{"formula": "the gas-phase oxidative addition Co(CH2CHCH2)(CO)2 + SiH4 → CoH(CH2CHCH2)(SiH3)(CO)2", "xc": "ωB97X-D3(BJ)", "Hirshfeld stockholder charge of the first reactant's cobalt atom [e]": -0.01, "r(Si-H) for the reacting bond of reactant 2 [Å]": 1.48, "MBO of the reacting Si–H bond in reactant 2": 0.96, "q(Si) (Hirshfeld, second reactant) [e]": 0.29}
{"formula": "oxidative addition reaction Co(CH2CHCH2)(CO)2 + SiH2Cl2 → Co(CH2CHCH2)(SiH2Cl)Cl(CO)2 in the gas phase", "xc": "ωB97X-D3(BJ)", "Hirshfeld stockholder charge of the first reactant's cobalt atom [e]": -0.01, "r(Si-Cl) for the reacting bond of reactant 2 [Å]": 2.04, "MBO of the reacting Si–Cl bond in reactant 2": 1.18, "q(Si) (Hirshfeld, second reactant) [e]": 0.35}